DFT results

Q: What does HSE06//r²SCAN+rVV10 give for the reaction Cl(g) → Cl(surface) on Cl/4H-SiC(11-20) at 1.9 Cl per nm², starting from the bare surface (1.07 nm² surface cell) (remark: r2SCAN+rVV10 missed its lab check on metals)?
A: The average reaction energy from zero to this coverage is -3.44 eV.

Q: What does transition-state theory on HSE06-D3(BJ)//r²SCAN+rVV10 give for the reaction O-AlEt2* + H → O-AlEt* + C2H6 (ligand's removal by a hydrogen atom; following O-H* + AlEt3 → O-AlEt2* + C2H6; the grafted Al is bonded to one O and one OH of the surface) on (101) face of α-cristobalite (SiO2) bearing 4.9 single silanols (≡Si–OH) per square nanometre (1.63 nm² supercell) (remark: not checked against measurements)?
A: The log10 of the number of barrier crossings per second per free site from the gas at 1 Torr and 100 °C is -7.1, the log10 of the number of barrier crossings per second per free site from the gas at 1 Torr and 200 °C is -4.4, the log10 of the number of barrier crossings per second per free site from the gas at 1 Torr and 300 °C is -2.6 and the log10 of the number of barrier crossings per second per free site from the gas at 1 Torr and 400 °C is -1.4.

Task: estimate the r2SCAN result for the recoil ejection of Br from the surface of clean Si(100)-p(2×2) (buckled dimers) + 6.8 HBr/nm² (primary knock-on atom Br in the topmost position, 1 Br–Si bond to the slab, directed along the normal toward vacuum, 1.18 nm² cell, 0 K) (remark: Bader's method divides the host's own bonds unreliably).
Answer: mean partial charge from Bader analysis on the silicon attached to it before momentum transfer 1.83 e

Task: estimate the r²SCAN-D4//ωB97X-D3(BJ) result for the gas-phase dissociative ionization e⁻ + SbMe2(NHtBu) → SbMe(NHtBu)⁺ + CH3 + 2 e⁻ (remark: not checked against measurements).
Answer: thermochemical threshold at 0 K 8.54 eV